First-principles data

cubic titanium carbide in No. 225, vacancy-mediated migration of Pd, substitutional on the C site, paired with a C vacancy, chemical potentials limited by the elemental phases or spontaneous vacancy formation, competing compounds neglected by RPBE on r2SCAN geometries (remark: the same calculation in r2SCAN missed its lab check; diffusion in real samples may be far faster) → E_a for diffusion, equilibrium c_v, Ti-rich 2.35 eV, E_a for diffusion, equilibrium c_v, C-rich 2.85 eV
zinc-blende GaAs in F-43m, interstitial Co, charge +1, spin 1, about Td symmetry, nucleus: Ga with 4 As at 2.41 to 2.49 Å and 1 Co at 2.57 Å, 2.57 Å from the atom with the most spin, mean of 4 alike by PBEsol on HSE06 geometries → site spin magnetisation (Voronoi-cell integration) 0.004 electrons
CH2OH adsorbed on Mo(110) precovered with 1.1 PhMe per nm², simulation cell of 1.75 nm² in the surface plane by RPBE//rev-vdW-DF2 (remark: the same calculation in rev-vdW-DF2 missed its lab check on clean surfaces) → formation energy relative to CH4(g), H2O(g) and H2(g) 1.65 eV
bare Au(111) substrate, ordered monolayer of the alcohol C8H18O (R-OH → RO* + ½ H2, R = octyl), 4.58 × 10¹⁴ molecules/cm², 1 per cell by BEEF-vdW on rev-vdW-DF2 geometries (remark: this kind of calculation missed its lab check; such changes were mostly too negative; without the herringbone reconstruction) → coating-induced work function change -0.61 eV
NH(ads) on (Al,Ni)-terminated NiAl(110) with Al(CH3)(ads) already present at 7.5 nm⁻², simulation cell of 0.94 nm² in the surface plane by rev-vdW-DF2 (remark: this method missed its lab check on clean surfaces; an adsorbed state may be short-lived) → formation energy relative to NH3(g) and H2(g) 0.30 eV, adsorption energy penalty vs. the clean surface (positive = weaker binding) 0.61 eV
amorphous 5:1:6 indium-gallium-zinc oxide, Zn atom (bonded to 4 O; to 5 O without the defect; 2.55 Å from the defect) at an O vacancy (charge +2; the missing O was bonded to 2 In and 2 Zn; nearest metals Zn at 2.2 Å, In at 2.2 Å, Zn at 2.6 Å, In at 2.6 Å and Ga at 3.3 Å) by r2SCAN (remark: not checked against measurements; a learned potential made the glass; without the cell's charged background, about 0.2 eV higher per unit of positive charge; with the core hole its sign may differ) → initial-state Zn 1s core-level shift (CLS) from the mean Zn binding energy in the defect-free film 0.21 eV, Zn 1s binding energy shift in the initial-state approximation, relative to the same atom without the defect 0.18 eV
the second transition state in the aqueous cleavage of the Si-O bond of Si(CH3)2(OH)-OSiH3 (a cluster model of a low-k organosilicate) by HF with H3PO4, 3 further explicit waters, etchant at 1 mol/L, its parts already together, associative path; at this point: Si-O breaks and 2 H transfers by ωB97M-V/SMD//B3LYP-D4 → Wiberg bond order (WBO) of the silicon–oxygen bond to the leaving group 0.39, net atomic charge of the silicon centre from intrinsic atomic orbitals 1.72 e, net atomic charge of the leaving O from IAO population analysis -0.93 e
gas-phase reaction SiH2IOCH3 + CH3OH → SiH2(OCH3)2 + HI by r2SCAN-D4//ωB97X-D3(BJ) → ΔH of reaction at 298 K -25.2 kJ/mol